First-principles data

r²SCAN with HSE06 band edges run on LiCl·H2O [Cmcm], O self-interstitial (O_i), in the growth that favours it most finished: defect formation energy ΔHD,q (q = +2, EF = EV) = 1.03 eV, defect formation energy ΔHD,q (q = +1, EF = EV) = 1.36 eV, defect formation energy ΔHD,q (q = 0, EF = EV) = 2.38 eV, defect formation energy ΔHD,q (q = -1, EF = EV) = 5.65 eV, defect formation energy ΔHD,q (q = -2, EF = EV) = 8.65 eV